Calculated properties

Compound, Space group, System, Method, Result
NbPt, Pmma, +4.5% shear strain between [001] and [100], PBEsol, electronic density of states near the Fermi level (within about 0.2 eV) 0.835 states/eV per atom; mean carrier speed at the Fermi energy 4.025 10⁵ m/s; strain energy per atom 11.82 meV per atom; shear stress 5.212 GPa
ordered Hf1.5Zr0.5OTe, P3m1, at the lattice parameters of Hf3ZrC2Te2, MS-B86bl, electronic density of states near the Fermi level (within about 0.2 eV) 0.538 states/eV per atom